HSE run on a-InGaZnO4:O_i, where the defect of charge 0 is a peroxide species, first O coordinated to Ga at 1.91 Å and In at 2.63 Å, second to In at 2.17 and 2.24 Å (remark: a learned potential made the glass; not checked against measurements, and a related check on crystals missed; a single hole may be bound too weakly; one site in one model; includes a lasting rearrangement of the glass; a lower form of another sort isn't counted) finished: effective U parameter (correlation energy) = -1.18 eV
optB88-vdW//rev-vdW-DF2 run on CH2C(O)CHCHCHCHCH(a) → CH2C(O)CHCHCH(a) + C2H2(a) on the molybdenum (110) surface (remark: the same calculation in rev-vdW-DF2 missed its lab check) finished: energy barrier for the surface reaction from the adsorbed initial state = 0.87 eV
B2GP-PLYP-D3(BJ)//ωB97X-D3(BJ) run on GaHCl⁺ + H + 2e⁻ channel in electron ionization of gaseous GaH2Cl (remark: not checked against measurements) finished: thermochemical threshold at 0 K = 10.74 eV
r2SCAN+rVV10 run on Sc-doped monoclinic HfO2 (P21/c) with Sc on 6.25% of cation sites and charge-compensating vacancies on 1.56% of O sites, ε_xx = ε_yy = +1% referred to the polar phase's (111) plane, this phase's own lowest-energy orientation, one SQS realization, Hf30Sc2O63 finished: mean Sc charge state from Bader partitioning, positive for electron loss = 2.10 e, mean Hf charge state from Bader partitioning, positive for electron loss = 2.71 e, mean O charge state from Bader partitioning, positive for electron loss = -1.36 e
r²SCAN run on amorphous indium-zinc oxide (1:2 In:Zn), O atom (bonded to 3 In and 1 Zn; 3.45 Å from the defect) at interstitial H (charge -1; as a hydroxyl; nearest metals Zn at 2.3 Å, Zn at 2.6 Å, Zn at 2.6 Å, Zn at 2.6 Å and Zn at 2.7 Å) (remark: such values missed their lab check; a learned potential made the glass; it may ionize in a larger cell; metals trap two of the electrons, and in HSE06 such forms are almost never as stable as charge +1) finished: ¹⁷O QCC (C_Q) = 2.37 MHz, quadrupole asymmetry parameter η = 0.69
PBEsol with a finer k-mesh on r2SCAN+rVV10 geometries run on a shorted capacitor of wurtzite Al0.67Sc0.33N (0001) between Pt(111) electrodes, 8 cation planes thick, ordered alloy with zigzag chains of the rarer cation, fcc Pt strained to fit the film, abrupt single-domain model, with Si in place of all the outermost cations at its top interface, polarized away from the top interface (remark: the same calculation in HSE06 missed its lab check) finished: conduction-band offset from the electrode Fermi level (P away from the interface) = 1.43 eV, electron barrier height for polarization directed toward the interface = 1.77 eV, p-type Schottky barrier with polarisation pointing away from the interface = 1.27 eV, E_F − E_V at the interface that the polarisation points towards = 0.93 eV
rev-vdW-DF2 run on SiCl3OCH3 on Si-terminated TaSi2(10-12) (remark: this method missed its lab check on binding energies) finished: G_ads (harmonic), 10 Pa, 200 °C = 0.78 eV, G_ads (harmonic), 10 Pa, 300 °C = 1.03 eV, G_ads (harmonic), 10 Pa, 400 °C = 1.29 eV
r2SCAN-D4//PBE0-D3(BJ) run on gas-phase reaction AlH2(hfac) → AlH(hfac) + H, hfac: hexafluoroacetylacetonate (remark: not checked against measurements) finished: enthalpy of reaction at 298 K = 261.2 kJ/mol
r2SCAN+rVV10 run on densified amorphous SiO2 network, one HCl molecule, lowest-energy site in one cell, centered 2.38 Å from the nearest atom of the pristine glass, shortest contact H–O 1.89 Å (remark: not checked against measurements; the glass is a bond-switching model; for the intact gas, which may also react with the glass) finished: solution energy E_sol (gas-phase reference, negative = bound) = 0.24 eV, ΔZPE of dissolution = 0.07 eV
harmonic transition-state theory on rev-vdW-DF2 run on the reaction Co(CH3CH(CH2)NC(CH3)NCH(CH3)CH3)* → Co* + CH3CH(CH2)NC(CH3)NCH(CH3)CH3* on Al/Co-terminated CoAl(110) (remark: this method missed its lab check on barriers; the program warned about an electronic state; the barrier may be far too high, as the path may not begin at the reactant's lowest pose; DFT didn't follow the whole path) finished: log10 k_fwd (s⁻¹) at 200 °C = 3.8, log10 k_fwd (s⁻¹) at 300 °C = 5.4, log10 k_fwd (s⁻¹) at 400 °C = 6.5, log10 of the reverse rate constant in s⁻¹ at 300 °C, per site at unit coverages = 2.2
vdW-DF2 run on tBuCOOH adsorbed on TiN(111), with a full layer of O in the places of the next N, coverage 1.08 per nm², intact (remark: not checked against measurements; an idealized termination; at best metastable, as a reacted form is lower in r2SCAN+rVV10; a bond of the surface opens) finished: adsorption energy (negative if bound) = -1.33 eV
PBEsol on r2SCAN+rVV10 geometries run on a free-standing (101) film of 8 cation layers cut from polar orthorhombic (Pca21) ZrO2, polar axis c, with 2 × (OH⁻ added on the positive face and H⁺ added on the negative face) per 37 Å² cell (remark: not checked against measurements; it may have no barrier to the lower form; sensitive to the arrangement of H; only metastable) finished: vacuum level on the side the polarization points toward minus that on the opposite side = 0.15 eV
HSE06-D3(BJ)//r2SCAN+rVV10 with a ωB97M-V cluster correction run on H-terminated Si(111) (one H per surface Si atom), etch step (*Si)3Si• + PF5(g) → (*Si)3SiF + PF4(g) (the dangling bond taking F from PF5), 1.15 nm² surface cell (remark: not checked against measurements) finished: reactant adsorption energy (negative if bound) = -0.22 eV, reaction energy from separated reactants to separated products = -0.21 eV, reaction energy from separated reactants to adsorbed products = -0.47 eV, desorption energy of the gas-phase product = 0.26 eV
RPBE-D3//r2SCAN+rVV10 run on SiMe3Cl adsorbed on bare monoclinic HfO2(-111), molecular adsorption, coverage 0.76 nm⁻² (remark: not checked against measurements; at best metastable, as a reacted form is lower in r2SCAN+rVV10) finished: adsorption energy (negative if bound) = -0.63 eV
r2SCAN+rVV10 run on polar orthorhombic HfO2 containing Sn on 6.25% of cation sites and uncompensated V_O on 3.12% of O sites, zero stress, single Hf30Sn2O62 SQS, homogeneous polarization switching via Pbcm, O ions crossing the cation planes finished: V/N_cation at the transition state = 32.46 Å3, theoretical band-gap energy (at the transition state) = 3.23 eV
PBE0-D3(BJ)//ωB97X-D3(BJ) run on gas-phase dissociative ionization e⁻ + GeH3Me → GeH2Me + H⁺ + 2 e⁻ (remark: not checked against measurements) finished: thermochemical threshold at 0 K = 17.10 eV
LAK on r2SCAN geometries run on a-InGaZnO (In:Ga:Zn = 2:3:1), Ga atom (bonded to 5 O; 2.63 Å from the defect) at interstitial H (charge -1; as a hydroxyl; nearest metals Ga at 2.5 Å, Ga at 2.6 Å, Ga at 2.6 Å, In at 2.9 Å and In at 2.9 Å) (remark: such values missed their lab check; a learned potential made the glass; it may ionize in a larger cell; metals trap two of the electrons, and in HSE06 such forms are almost never as stable as charge +1; the sign means little, as η is near 1) finished: ⁷¹Ga C_Q = 25.9 MHz
DD-PBE0 on HSE06 geometries run on HfZrO4 (HZO) (space group Pc), titanium substituting for hafnium, polar orthorhombic phase, Hf and Zr in alternate (001) planes, charge +1, spin 1/2, about C1 symmetry, nucleus: O with 2 Hf at 2.06 to 2.12 Å and 1 Zr at 2.18 Å, 2.72 Å from the atom with the most spin (remark: a lower, rearranged state exists) finished: ¹⁷O isotropic hyperfine coupling constant = -5.84 MHz, electron–nuclear dipolar coupling constant T for ¹⁷O (A∥ = A_iso + 2T) = -6.80 MHz, ¹⁷O C_Q = 0.93 MHz, spin density integrated over the atom's Voronoi cell = 0.038 electrons
HSE run on H interstitial near the amorphous Al2O3/amorphous In3GaZn2O8 interface, distance to interface 1 = 3.2 Å, in a-Al2O3, CN(O) = 1 at q = +1, CN(Al) = 2 and CN(Zn) = 1 at q = -1 (remark: one site in one model; one charge is only metastable; this method missed its lab check) finished: +1/0 CTL referenced to the VBM of amorphous In3GaZn2O8 = 5.49 eV, trap level (+1/0) below E_C of a-In3GaZn2O8 = -3.23 eV, +1/0 CTL referenced to the VBM of amorphous Al2O3 = 5.48 eV, trap level (+1/0) below E_C of a-Al2O3 = -0.04 eV
ωB97M(2)//PBE0-D3(BJ) run on gas-phase reaction La(EtCp)3 → La(EtCp)2 + EtCp (remark: not checked against measurements) finished: bond strength as the dissociation enthalpy at T = 298 K = 430.8 kJ/mol
scalar-relativistic MP2 run on an isolated pair of neutral Y and Ta atoms, lowest electronic state found, head-on collision, by centre-of-mass energy (remark: not checked against measurements; lacks spin-orbit coupling, which matters here) finished: distance of closest approach at 100 eV = 1.168 angstrom
r2SCAN+rVV10 run on MoF6 on Ge(100)-(2×1) with each dimer atom capped by a single Cl, molecular adsorption, coverage 0.78 nm⁻² (remark: the gap nearly closes, so it's sensitive to the cell and method) finished: surface distortion energy = 0.06 eV, molecular deformation energy on adsorption = 0.00 eV, interaction energy (E_int) of the distorted fragments, adsorbate and surface = -0.37 eV, nonlocal dispersion contribution to the adsorption energy = -0.26 eV
B3LYP-D4/C-PCM run on first saddle point along the Si–O bond-breaking path for Si(OSiH3)2(OH)-OH (SiO2 cluster model) + F⁻ in water, 3 further explicit waters, etchant at 1 mol/L, associative path; at this point: Si-F forms finished: internuclear distance of the scissile Si–O bond to the leaving group = 1.653 angstrom, abs(ν_imag) = 124 cm^-1, interatomic distance r(Si-F) for the developing bond = 2.132 angstrom, angle between the forming bond and the leaving-group bond = 84 degrees
PBE0-D3(BJ)/SMD//B3LYP-D4 run on Ge-Si bond breaking by F⁻(aq) in SiGe modeled as a Ge(SiH3)(OH)2-SiH3 cluster, 1 further explicit water, etchant at 1 mol/L, associative path (remark: this method missed its lab check; with so few waters the separated reactants lie too high, so the etchant seems too reactive) finished: Gibbs free energy change from the separated reactants to the product complex at 25 °C = 7.7 kJ/mol
harmonic transition-state theory on optB88-vdW//rev-vdW-DF2 run on CH4* → CH3* + H* on C49 TiSi2(021) (Si-terminated, a < c < b setting) (remark: the same calculation in rev-vdW-DF2 missed its lab check on barriers; the barrier may be too low, as DFT didn't follow the whole path) finished: log10 k_fwd (s⁻¹) at 200 °C = -4.8, log10 k_fwd (s⁻¹) at 300 °C = -2.3, log10 k_fwd (s⁻¹) at 400 °C = -0.6, log10 of the reverse rate constant in s⁻¹ at 300 °C, per site at unit coverages = -4.1, log10 of the reaction probability per incident gas molecule at 300 °C = -13.6
ωB97M-V//ωB97X-D3(BJ) run on complex formed by NbBr5 and SiH3N(CH3)2 in the gas phase before they exchange ligands to produce Nb(N(CH3)2)Br4 and SiH3Br, singlet state (remark: not checked against measurements) finished: enthalpy change from the free reactants at 298 K = -68.3 kJ/mol
ωB97M(2) with measured sublimation enthalpies and rev-vdW-DF2's formation energy of the solid run on the reaction 2 Al(CH3CH(CH2)CH3)3(g) + NiCp(NO)(g) → NiAl(s) + AlCp(g) + 6 CH3C(CH2)CH3(g) + 3 H2(g) + NO(g) (remark: the same calculation in ωB97M-V missed its lab check) finished: enthalpy change of the reaction at 298 K = 4.64 eV
ωB97M(2) with measured sublimation enthalpies run on reaction Ir(acac)(CO)2(g) + 10 H2O(g) → Ir(s) + 7 CO2(g) + 27/2 H2(g), acac: acetylacetonate (remark: the same calculation in ωB97M-V missed its lab check) finished: enthalpy change of the reaction at 298 K = 3.96 eV
r2SCAN molecular dynamics run on SiC (silicon carbide) (space group F-43m), recoil event initiated on the carbon sublattice, PKA bonded to 4 Si, 184-atom supercell, T = 0 K, recoil about 3° off [110] and 33° from the direction to a bonded neighbor, impact parameter 0.2 Å with the C atom 3.1 Å ahead finished: peak kinetic energy of the most energetic secondary recoil for a primary recoil of 27.1 eV = 4.4 eV, peak kinetic energy of the most energetic secondary recoil for a primary recoil of 29.7 eV = 4.6 eV
rev-vdW-DF2//r2SCAN+rVV10 run on N,N'-diisopropyl-N'',N''-dimethylguanidine adsorbed on hydroxylated α-Al2O3(0001), with 15.3 bridging OH per nm², coverage 0.73 per nm², intact (remark: not checked against measurements) finished: adsorption energy (negative if bound) = -0.87 eV
rev-vdW-DF2//r2SCAN+rVV10 run on adsorbed O3 on an unsupported MoS2 monolayer, molecular adsorption, coverage 0.72 nm⁻² (remark: not checked against measurements; at best metastable, as a reacted form is lower in r2SCAN+rVV10) finished: adsorption energy (negative if bound) = -0.25 eV
PBE0-D3(BJ)//ωB97X-D3(BJ) run on the gas-phase ion-pair formation e⁻ + tBuCHO → CH3C(CH2)(CH3)CHO⁺ (rearranged) + H⁻ + e⁻, parent molecule: 2,2-dimethylpropanal (remark: not checked against measurements) finished: thermochemical threshold at 0 K = 10.22 eV